Simulation summary

Within r2SCAN, Ni4GeB (No. 62) is found to have a calculated bandgap of 0.0 eV. Within HSE06, Ag2Te2S (No. 12) is found to have a calculated bandgap of 0.0 eV. HgS (No. 223) was studied in r2SCAN, where its calculated bandgap equals 0.1 eV. Measurements on HgS (hexagonal, P3121) find a band gap of 2.0 eV (300 K). Within HSE06, Hf7OsO16 (No. 1) is found to have a calculated bandgap of 2.5 eV.